Simulation summary

Q: What does DFT (r2SCAN) give for a (100) surface slab of ThPd2Si2 (~10 Å thick, outermost Pd replaced by Ni)?
A: The near-Fermi-level density of states (DOS, window half-width ≈ 0.2 eV) is 0.654 states/eV per atom.